First-principles data

CaScPd2 [P4/mmm] by r2SCAN → average volume per atom 19.7 Å³/atom
monoclinic ScPt$_8$P$_2$ [C2/m] by r2SCAN → volumetric mass density 15.68 g/cm^3, E$_{coh}$ per atom 5.74 eV per atom, total density of states (TDOS) at E$_F$ 0.351 per eV per atom
cubic NbFeSb [F-43m] by r2SCAN → optical dielectric constant calculated with r2SCAN 22.03
V2WCr3 [Cmmm] by r2SCAN → rigidity modulus 88 GPa, Young's modulus 216 GPa
triclinic Ni$_7$PtSi$_8$(02-1) slab [P-1], ISPIN = 1 by r2SCAN → work function Φ 4.89 eV
Cu2Ga2TeSe3 [C2] by r2SCAN → κ$_L$ along a at room temperature (BTE, r2SCAN) 7.53 W m⁻¹ K⁻¹, κ$_{lat}$,b (300 K, BTE, r2SCAN) 6.50 W m⁻¹ K⁻¹, phonon thermal conductivity along the c axis at room temperature from r2SCAN Boltzmann transport calculations 7.02 W m⁻¹ K⁻¹, cutoff MFP giving half of the total lattice thermal conductivity at room temperature by the BTE with the r2SCAN meta-GGA 175.6 nm, direction-averaged phonon thermal conductivity of the isotopically pure crystal at room temperature from the Boltzmann transport equation with r2SCAN 7.12 W m⁻¹ K⁻¹, fractional four-phonon contribution to the inverse lifetime of heat-carrying phonons at room temperature from Boltzmann transport theory at the r2SCAN level 12.0 %
rhombohedral Hf$_4$N$_3$(10-14) slab [R-3m] by PBEsol → surface energy σ 2.27 J m-2
Sc4Mg3Cu [P4/mmm] by r2SCAN → rigidity modulus 30 GPa, Young's modulus 77 GPa
orthorhombic IrSbS(010) slab [Pca2$_1$] by r2SCAN → surface energy σ 0.88 J m-2
orthorhombic MnSn$_2$O$_6$ [Pbcn] by r2SCAN+U → rigidity modulus 104 GPa, Young's modulus 267 GPa
rhombohedral InAsO$_3$ [R3m] by HSE06 → calculated smallest valence-to-conduction band separation at the same k-point 4.97 eV
tetragonal Ga$_8$Se [I4/mmm] by r2SCAN → width of the photon-energy interval showing hyperbolic behaviour 0.00 eV, CIE 1976 a,b chroma 2, CIE 1976 lightness (L*) 95.3, a* (CIE 1976 L*a*b*) 0.00, color coordinate b* 2, minimum ħω_p over polarizations 7.43 eV
tetragonal Hf$_2$Pd$_3$Zn(112) slab [P4mm] by r2SCAN → surface energy σ 1.89 J m-2
monoclinic Ba$_2$Ti$_6$O$_{13}$ [C2/m] by r2SCAN → E$_f$ -3.36 eV per atom
rhombohedral Ho$_3$ScO$_6$ [R-3] by HSE06 (remark: 4f levels left out) → calculated E$_{gap}$ 6.14 eV
RbLuZnSe3 [Cmcm] by r2SCANh → magnetization M 0.00 μB/atom
MgAl2GeN4 [Pmn21] by G₀W₀@r2SCAN (with r2SCAN's spin-orbit coupling added) → calculated minimum direct band gap (G0W0+SOC) 5.47 eV, calculated difference between the direct and fundamental band gaps (G0W0+SOC) 0.00 eV
monoclinic NiMnIn$_2$O$_6$ [P2$_1$/c] by r2SCAN+U → calculated smallest valence-to-conduction band separation at the same k-point 1.93 eV
orthorhombic PbMnO(BO$_3$) [Pnma] by r2SCAN+U → rigidity modulus 32 GPa, Young's modulus 81 GPa
orthorhombic SrCaZn$_3$ [Cmcm], spin-orbit: if heavy by r2SCAN with the coupling to phonons → Sommerfeld constant from r2SCAN with any spin-orbit coupling correction included 13.79 mJ/(mol K²)
tetragonal Hf$_3$Ge$_2$ [P4/mbm] by r2SCAN → ξ$_{clean}$ (r²SCAN) 411 nm, intrinsic London penetration depth calculated with r²SCAN 70 nm, twice the first moment of the Eliashberg function α²F(ω) in r2SCAN 144 meV², logarithmic average phonon frequency ω$_{log}$ 14.2 meV
orthorhombic Sc$_5$AsSe$_4$ [Immm] by r2SCAN → volumetric mass density 5.01 g/cm^3, formation energy ΔE$_{cp}$ relative to the most competing phases 20 meV atom⁻¹, E$_{coh}$ per atom 5.10 eV per atom, total density of states (TDOS) at E$_F$ 0.54 per eV per atom
monoclinic CaNb$_2$O$_6$ [P2$_1$/c] by Boltzmann equation in r2SCAN → relative coherence contribution to the lattice thermal conductivity at room temperature (BTE, r2SCAN) 16.05 %, κ$_L$ anisotropy (max/min) at room temperature from the r²SCAN phonon BTE 1.79, lowest directional κ$_L$ at room temperature (r2SCAN, phonon BTE) 3.40 W m⁻¹ K⁻¹, average frequency-normalised phonon linewidth at room temperature (Boltzmann transport, r2SCAN) 2.36 %, average κ$_L$ at room temperature (BTE, r2SCAN) 4.36 W m⁻¹ K⁻¹, direction-averaged κ$_L$ (r2SCAN, 300 K, 20 nm grains) 2.66 W m⁻¹ K⁻¹
monoclinic BiCrO$_4$F [P2$_1$/c] by r2SCAN+U → B$_0$ 64 GPa
Mg2Al3CrS8 [R-3m] by r2SCAN → cutoff MFP giving half of the total lattice thermal conductivity at room temperature by the BTE with the r2SCAN meta-GGA 85.2 nm, fractional four-phonon contribution to the inverse lifetime of heat-carrying phonons at room temperature from Boltzmann transport theory at the r2SCAN level 4.1 %
Ti2Ni-type Hf$_2$Co by r2SCAN → rigidity modulus 56 GPa, Young's modulus 148 GPa
triclinic Mg$_2$Zr$_5$O$_{12}$(10-4) slab [P-1] by r2SCAN → surface energy σ 1.15 J m-2
orthorhombic La$_3$Rh$_4$P$_4$ [Immm] by r2SCAN, from the optical spectrum → free-carrier plasma frequency ω$_p$ 2.34 eV
Ba6Mg11F34 [P-1] by r2SCAN → E$_f$ -3.97 eV per atom
monoclinic Li$_2$TiO$_3$ by HSE06 (remark: without LO-TO splitting) → maximum zone-center phonon frequency (no LO-TO splitting) 755 cm^-1
monoclinic Ge$_2$SeS(102) slab [P2$_1$/m] by r2SCAN+rVV10 → surface energy σ 0.33 J m-2
orthorhombic ZrAu(101) slab [Cmcm] by r2SCAN+rVV10 → surface energy σ 1.65 J m-2